First-principles data

According to HSE06, the yttrium-zirconium pair (YHf–ZrHf) in m-hafnium oxide (charge +1, spin 1, about C1 symmetry, nucleus: O with 3 Hf at 2.08 to 2.36 Å and 1 O at 2.27 Å, 2.67 Å from the atom with the most spin) has a local p-channel spin population (PAW-sphere projection) of 0.437 electrons.
At the HSE06 level, the calcium-zirconium pair (CaAl–ZrAl) in sapphire (alumina) (charge +2, spin 1, about C1 symmetry, nucleus: O with 4 Al at 1.87 to 2.19 Å and 1 O at 2.14 Å, with the most spin, mean of 2 alike) shows a local p-channel spin population (PAW-sphere projection) of 0.422 electrons.
At the HSE06 level, Al on Zr's site next to a vacancy of O in monoclinic ZrO2 (space group P21/c) (charge +2, spin 1/2, on the O site with 3 Zr at a mean 2.09 Å, about C1 symmetry, nucleus: O with 3 Zr at 2.02 to 2.23 Å, 2.58 Å from the atom with the most spin) shows a local p-channel spin population (PAW-sphere projection) of 0.047 electrons.